Simulation summary

monoclinic ZnMg12Ca16 (#8) | r²SCAN | ħω_p: 2.09 eV | square root of the mean-square Fermi velocity: 2.61 ×10⁵ m/s | ρλ: 31.8 ×10⁻¹⁶ Ω m² | minimum plasma energy ħω_p: 2.03 eV | ω_p,max: 2.19 eV | ρλ product along the best axis: 29.0 ×10⁻¹⁶ Ω m²
orthorhombic Ga5Ru6Nb (#65) | r²SCAN | ħω_p: 4.31 eV | square root of the mean-square Fermi velocity: 3.78 ×10⁵ m/s | ρλ: 12.0 ×10⁻¹⁶ Ω m² | minimum plasma energy ħω_p: 3.80 eV | ω_p,max: 4.71 eV | ρλ product along the best axis: 10.7 ×10⁻¹⁶ Ω m²
orthorhombic CuSc2 (#63) | r²SCAN | ħω_p: 3.37 eV | square root of the mean-square Fermi velocity: 2.99 ×10⁵ m/s | ρλ: 13.7 ×10⁻¹⁶ Ω m² | minimum plasma energy ħω_p: 2.65 eV | ω_p,max: 3.86 eV | ρλ product along the best axis: 11.9 ×10⁻¹⁶ Ω m²
monoclinic AuPd8As2 (#12) | r²SCAN | ħω_p: 3.80 eV | square root of the mean-square Fermi velocity: 4.61 ×10⁵ m/s | ρλ: 16.9 ×10⁻¹⁶ Ω m² | minimum plasma energy ħω_p: 3.67 eV | ω_p,max: 4.01 eV | ρλ product along the best axis: 15.0 ×10⁻¹⁶ Ω m²